compound	system	theory	remark	result
non-crystalline SiO₂ with 4.1 surface OH groups per square nanometer	reaction C8H11O2Si* + H2O → C8H12O3Si + H* at a full inhibitor layer of trimethoxy(phenyl)silane (bound by SiPh(OMe)3 + H* → SiC8H11O2* + CH4O; 2.1 per nm²), 1.45 nm² cell, gas at 10 Pa	transition-state theory on optB88-vdW//r2SCAN+rVV10	r2SCAN+rVV10 missed its lab check on layers' densities and losses; a higher saddle may lie on the way; one patch of a glass that a learned potential made; the slab has a lower form	Arrhenius activation energy referenced to the adsorbed state at 250 °C 1.59 eV; log10[k(250 °C)/s⁻¹] for the adsorbed precursor state reacting -3.3; log10 kr (reverse reaction, kr in s⁻¹) at 250 °C 2.5; log10 of the reaction probability per surface collision at 250 °C -13.6
non-crystalline HfO₂ with 6.7 surface OH groups per square nanometer	reaction O-H* + ZnEt2 → O-ZnEt* + C2H6 (ZnEt2 = diethylzinc) at a full inhibitor layer of butanethiol (bound by BuSH + OH* → C4H9S* + H2O; 3.3 per nm²), less one molecule per cell,, 1.19 nm² cell, gas at 10 Pa	transition-state theory on r2SCAN+rVV10	not checked against measurements; one patch of a glass that a learned potential made; with estimated vibrations	log10 of the net turnover frequency in s⁻¹ at 150 °C, neglecting competing reactions 1.8; log10 of the net turnover frequency in s⁻¹ at 250 °C, neglecting competing reactions 1.3; log10 of the net turnover frequency in s⁻¹ at 350 °C, neglecting competing reactions 1.0
pristine (100) surface of TiN	bis(acetylacetonato)dicarbonylruthenium adsorbed on a full inhibitor layer of bis(dimethylamino)dimethylsilane (bound by SiMe2(NMe2)2 → SiC4H12N* + C2H6N*; 1.1 per nm²), less one molecule per cell,, 1.78 nm² cell	transition-state theory on r2SCAN+rVV10	not checked against measurements; with estimated vibrations	Arrhenius activation energy Ea,des for desorption of the intact molecule, T = 250 °C 4.39 eV; lg(A/s⁻¹) for desorption of the undissociated molecule, T = 250 °C 22.1; 150 °C rate constant for desorption as the intact molecule, as log10(k/s⁻¹) -30.2; 250 °C rate constant for desorption as the intact molecule, as log10(k/s⁻¹) -20.2; 350 °C rate constant for desorption as the intact molecule, as log10(k/s⁻¹) -13.4
bare ruthenium(0001)	reaction [C6H5O]* + Hf(NMe2)4 → NMe2* + [C6H5O]Hf(NMe2)3* (Hf(NMe2)4 = tetrakis(dimethylamido)hafnium) at a full inhibitor layer of phenol (bound by phenol → C6H5O* + ½ H2; 2.5 per nm²), 1.57 nm² cell	rev-vdW-DF2//r2SCAN+rVV10	not checked against measurements; an unconfirmed saddle	TS energy relative to separated reactants 0.89 eV; activation barrier relative to the adsorbed state 1.64 eV
bare tungsten(110)	tricarbonyl(cycloheptatriene)molybdenum adsorbed on a full inhibitor layer of butylphosphonic acid (bound by BuPO3H2 → PC4H10O3* + ½ H2; 5.4 per nm²), 1.48 nm² cell	rev-vdW-DF2//r2SCAN+rVV10	not checked against measurements	E_ads of the molecule (negative = bound) -0.55 eV
bare copper(111)	reaction Ru(tmm)(CO)3 → Ru(tmm)(CO)2* + CO* (Ru(tmm)(CO)3 = tricarbonyl(trimethylenemethane)ruthenium) at a full inhibitor layer of (dimethylamino)dimethyl(octyl)silane (bound by SiMe2(nOct)(NMe2) → SiC12H28N* + ½ H2; 1.3 per nm²), less one molecule per cell,, 1.48 nm² cell	r2SCAN+rVV10	-	reacting Ru-C distance at the transition state 2.69 Å; reacting C-Cu distance at the transition state 1.89 Å